Simulation summary

Within PBEsol on r2SCAN geometries, amorphous SiO2 with one added W atom (charge +1, Fermi level at mid-gap, mean over cells' lowest sites) (remark: not checked against measurements; a learned potential made the glass) is found to have a solution energy (against bulk W) of 5.85 eV and a solution energy (against a free W atom) of -3.29 eV. Within harmonic transition-state theory on RPBE//rev-vdW-DF2, RhCl(PF3)2* → RhCl(PF3)* + PF3* on Rh(211) precovered with 5.6 Cl atoms/nm² (1.78 nm² cell) (remark: a bond is so stretched that an adsorbate may be little more than its pieces; an adsorbed state may be short-lived; it may split as it lands; may be too fast, as any rise to the separated fragments isn't counted) is found to have a log10 of the forward rate constant in s⁻¹ (200 °C) of 11.6, a log10 of the forward rate constant in s⁻¹ (300 °C) of 11.7 and a log10 of the forward rate constant in s⁻¹ (400 °C) of 11.7. Within r2SCAN+rVV10, monoclinic (P21/c) HfO2 with Ti on 6.25% of the cation sites (clamped to the polar phase's (111) plane at -2% biaxial strain, in its own lowest orientation, one quasi-random Hf30Ti2O64 cell) (remark: not checked against measurements; the monoclinic phase is strongly distorted) is found to have an energy relative to the polar Pca21 film of -0.5 meV per formula unit. An O atom (bonded to 2 In, 1 Ga and 1 Zn; 2.85 Å from the defect) at an O vacancy (charge +2; the missing O was bonded to 1 In, 1 Ga and 1 Zn; nearest metals In at 2.2 Å, Ga at 2.5 Å, Zn at 2.7 Å, Zn at 2.7 Å and In at 3.5 Å) in amorphous oxide with a metal composition of In:Ga:Zn = 3:2:1 was studied in HSE06 on r2SCAN geometries (remark: such values missed their lab check; a learned potential made the glass), where its quadrupole coupling C_Q of ¹⁷O equals -4.10 MHz. Within HSE06, ZrO2 (polar orthorhombic, Pca2_1) with Mg on 3.12% of cation sites and O-site vacancies of which 1.56% of O sites are compensating and 3.12% uncompensated (stress-free, one quasi-random Zr31MgO61 cell, single domain, axis 1 the long one and 3 along the polarization as counted from fluorite) (remark: not checked against measurements) is found to have an elastic constant C11 of 309 GPa, an elastic constant C22 of 379 GPa, an elastic constant C33 of 376 GPa, an elastic constant C23 of 122 GPa, an elastic constant C13 of 91 GPa and an elastic constant C12 of 118 GPa. interstitial F hopping along the Σ5 (210)[001] symmetric tilt grain boundary in NiAl with the CsCl structure was studied in RPBE (remark: not checked against measurements), where its migration barrier (along [001]) equals 0.10 eV, its migration barrier (along [1-20]) equals 1.94 eV, its migration barrier in the easiest direction minus the bulk's equals -0.20 eV and its migration barrier in the easiest direction minus the bulk's, plus the segregation energy equals -2.10 eV. Within HISS, a Ga dangling bond (backed by two As and one O) with added OH near the interface of Al2O3 on cation-terminated In0.5Ga0.5As(001) (0.3 Å into the In0.5Ga0.5As from interface 2, the lower cation-terminated (001) face of In0.5Ga0.5As against Al2O3) (remark: one site in one model; shallow levels aren't counted; a lower structure may be missing; the passivant also bonds to other atoms) is found to have a stable charge across the gap of In0.5Ga0.5As of 0.00 e. Within DD-PBE0 on HSE06 geometries, a Tc_{Si} center in 4H-SiC (4H polytype, charge 0, spin 1/2, on the quasi-cubic site of Si, about C1 symmetry, nucleus: Si with 4 C at 1.88 to 1.90 Å, 3.02 Å from the atom with the most spin) is found to have a net spin on the atom (in its Voronoi cell) of 0.018 electrons. Within PBEsol on HSE06 geometries, a Sr_{Al} center in w-AlN (charge 0, spin 1/2, about Cs symmetry, nucleus: Al with 4 N at 1.85 to 1.90 Å, 1.9 Å from the atom with the most spin, mean of 2 alike) (remark: the isotropic part lacks core polarization) is found to have an isotropic ²⁷Al hyperfine coupling a of -17.1 MHz and an axial ²⁷Al hyperfine coupling b (A∥ = a + 2b) of 0.42 MHz. The etch step (*N)(*O)2Si(NH2) + HF(g) → (*N)(*O)2SiF + NH3(g) (HF replacing NH2, with a neighbouring group of the surface as the proton's relay) on amorphous Si2N2O with 1.7 NH2, 3.4 OH and 3.4 NH per nm² (at the Si that starts bonded to O at 1.63, O at 1.64, N at 1.71 and N at 1.72 Å, whose 1.71 Å bond breaks, 1.18 nm² cell) was studied in RPBE//r2SCAN+rVV10 (remark: not checked against measurements; its edge-sharing tetrahedra may be unusually reactive; one patch of a glass that a learned potential made; one site of one small amorphous model; the surface is metastable, as it has a lower form), where its reaction energy (from the separated reactants to the separated products) equals -0.92 eV, its reaction energy (from the separated reactants to the adsorbed products, before desorption) equals -1.04 eV and its desorption energy of the gaseous product equals 0.13 eV. a shorted metal-ferroelectric-metal structure of Pca2_1 Hf0.5Zr0.5O2(001) with Ta-terminated TaN(111) as top and bottom electrodes (8 cation planes thick, ordered alloy, rock-salt TaN strained to fit the film, abrupt single-domain model, polarization counted from cubic fluorite, with 1 O added for each outermost cation at its top interface) was studied in RPBE on r2SCAN+rVV10 geometries (remark: not checked against measurements; an electrode reconstructed), where its difference between the polarities in the two interfaces' mean electron barrier (polarized up minus down) equals -0.42 eV and its energy difference between the polarities (polarized up minus down) equals 0.19 J/m². Within r2SCAN, one extra H2O molecule (intact or dissociated into two OH groups) in amorphous In-Ga-Zn-O (In:Ga:Zn = 1:2:1) (Fermi level at the conduction band minimum, against water vapour) (remark: a learned potential made the glass; not checked against measurements, and a related check on crystals missed; without dispersion) is found to have a standard deviation over sites beside voids of the formation energy (charge 0, as two hydroxyls) of 0.30 eV and a standard deviation over sites beside voids of the formation energy (charge 0, as a whole molecule) of 0.24 eV.